* In2GaAlP4 (I-4, #82): SCAN (remark: doubtful: it includes the strain energy of another functional's geometry) formation energy -0.46 eV/atom
* WMoRuPt (Pmmm, #47): r2SCAN+SOC volume 14.9 Å³/atom
* VZrTa2Ge2 (I4mm, #107): r2SCAN-L theoretical band gap 0.00 eV
* Al3NPAs (P3m1), at 16 GPa: r2SCAN0 volume 15.3 Å³/atom